Computed values

Calculations on Ni2Sc8N8H in C2/m, No. 12 with r2SCAN yield a bulk modulus K of 201 GPa. With r2SCAN+D4, we obtain for C2H6B2F2 in P-1, No. 2 a bulk modulus K of 8 GPa. Calculations on Tl2PbVO4 in Pnma with r2SCAN+U yield a bulk modulus K of 15 GPa. With r2SCAN+rVV10, we obtain for AlSiCN in P3m1, No. 156 a bulk modulus K of 219 GPa. With r2SCAN, we obtain for LiBe2AlSe4 in I-4, No. 82 a bulk modulus K of 62 GPa. Calculations on Mn3Te in Cmcm, No. 63 with r2SCAN yield a bulk modulus K of 62 GPa. With r2SCAN+rVV10, we obtain for Nd2Bi in I4/mmm a bulk modulus K of 58 GPa. With r2SCAN+rVV10, we obtain for Na9CoGe6O18 in R3c a bulk modulus K of 90 GPa. Calculations on Ni2AlTe in P4/nmm, No. 129 with r2SCAN+rVV10 yield a bulk modulus K of 50 GPa. Calculations on ScV(BO3)2 in R-3, No. 148 with r2SCAN yield a bulk modulus K of 190 GPa. With r2SCAN, we obtain for SrGaC3 in P6/mmm, No. 191 a bulk modulus K of 109 GPa. Calculations on MgZr6In in Fm-3m with r2SCAN yield a bulk modulus K of 91 GPa. Calculations on SmBiAl2Mo2O12 in Pc with r2SCAN+U yield a bulk modulus K of 145 GPa. Calculations on MnIr8 in I4/mmm, No. 139 with r2SCAN yield a bulk modulus K of 331 GPa. Calculations on SrLaO2(O2) in Cm, No. 8 with r2SCAN yield a bulk modulus K of 68 GPa. With r2SCAN+U, we obtain for Ni2PdO4 in Cmmm, No. 65 a bulk modulus K of 144 GPa.